Calculated properties

According to hybrid DFT (HSE06), the (11-20) C1 Sc3 surface (R-3m, rhombohedral) (d_slab = 9.8 Å) has a calculated band gap of 0.00 eV. At the PBEsol+DMFT level, the (110) surface of ScNiCu (I4mm) (6.8 Å film) shows a largest lasting moment of a d shell in the paramagnet of 0.080 μB, a largest instantaneous moment of a d shell of 0.994 μB and a mass enhancement of the quasiparticles of 1.112. At the DFT (PBEsol) level, the (110) Cr1 O4 Sc1 surface (I41/amd, tetragonal) (d_slab = 7.2 Å) shows a net magnetic moment of 0.17 μB/atom. At the PET-OMat-S (machine-learned potential) level, the (100) surface of KGeNO (Pca21) (14.4 Å film) shows a surface energy of 0.76 J/m2. According to DFT (PBEsol), B1 La1 Mn2 Si2 (P4/mmm, tetragonal) has a density of states within about 0.4 eV of the Fermi level of 0.620 states/eV per atom, a spin polarisation near the Fermi level of -15.58 % and a largest spin moment on one atom of 0.508 μB. According to DFT (PBEsol), Ba3 O2 (I41md, tetragonal) has a formation energy of -2.07 eV/atom. According to DFT (r2SCAN), Co4 Rh3 (I4/mmm, tetragonal) has a density of states within about 0.4 eV of the Fermi level of 1.050 states/eV per atom, a spin polarisation near the Fermi level of -40.79 % and a largest spin moment on one atom of 1.987 μB. According to PBEsol+DMFT, chromium phosphide (C2/c, monoclinic) has a calculated band gap of 0.00 eV. At the hybrid DFT (HSE06) level, a neutral lithium interstitial in Ba3 Cr2 O9 Zr1 (P-3m1, trigonal) (30-atom simulation cell, with respect to the elemental phases) (remark: doubtful: it includes the strain energy of another functional's geometry) shows a formation energy of -1.04 eV. According to DFT (r2SCAN), Co5PtAl8 (P2/m) has a density of states within about 0.4 eV of the Fermi level of 0.558 states/eV per atom and an energy of mixing from Pt3Al4 and Co3Al4 in the R-3m structure of 11.00 meV/atom. According to hybrid DFT (HSE06), Ge substituting for Sb in Th3Sb4 (I-43d) (1 in 16) (remark: doubtful: it includes the strain energy of another functional's geometry) has a substitution energy of 1.05 eV. At the DFT (PBEsol) level, the (10-11) Hf5 N4 surface (R-3m, rhombohedral) (d_slab = 8.2 Å) (remark: doubtful: the cells may differ in a second way, such as a distortion that only some of them made, so their differences needn't come from the stated change) shows a density of states within about 0.2 eV of the Fermi level of 0.454 states/eV per atom. At the DFT (LDA) level, the (10-10) surface of Zr6GaBi2 (P-62m) (19.9 Å film) (remark: doubtful: it includes the strain energy of another functional's geometry) shows a surface energy of 1.56 J/m2. At the hybrid DFT (HSE06) level, the (11-20) Al1 Ba1 Mg1 Pd1 surface (R3m, rhombohedral) (d_slab = 4.5 Å) shows a density of states within about 0.2 eV of the Fermi level of 0.859 states/eV per atom. According to DFT (PBEsol), a neutral Sb-on-Ga antisite in Hf5Ga2Sb (Fmmm) (32-atom cell) has a density of states within about 0.4 eV of the Fermi level of 0.878 states/eV per atom. At the HLE16 level, the (010) surface of MgCdTe2 (Cm) (11.4 Å film) shows a calculated smallest direct gap of 2.690 eV. According to BLYP, Cu2 O3 Sr1 (Cmmm, orthorhombic) has a density of states within about 0.4 eV of the Fermi level of 0.340 states/eV per atom. According to DFT (PBEsol), cadmium at the manganese position in Ca2 Mn1 O6 Sb1 (P21/m, monoclinic) (substitution level 1/4) (remark: not the ground state) has a substitution energy of 1.57 eV. According to EAM (force field), the (100) Fe1 Ni5 Pd2 surface (I4/mmm, tetragonal) (d_slab = 9.1 Å) has a surface energy of 1.69 J/m2. At the DFT (PBEsol) level, potassium at the strontium position (3-fold site) in Cl2 H12 Sr7 (P-6, hexagonal) (substitution level 1/14) shows a substitution energy of 3.48 eV. According to hybrid DFT (HSE06), a neutral tellurium-on-indium antisite defect in a sheet of Au1 In1 Te2 (32-atom supercell) has an ionization energy of 5.22 eV. At the r²SCAN+SOC level, the (100) Al1 Si1 Ta4 surface (I422, tetragonal) (d_slab = 9.3 Å) shows a work function of 3.76 eV. At the DFT (r2SCAN) level, As1 B1 Ga2 P2 (I-4m2, tetragonal) shows a volume of 17.9 Å³/atom. According to DFT (r2SCAN), the (010) Au1 Cs1 S1 surface (Cmcm, orthorhombic) (d_slab = 8.4 Å) has a mean distance to the nearest neighbour of 2.719 Å, a distance between the film's outermost nuclei of 7.496 Å and a shortest distance between two atoms of 2.307 Å.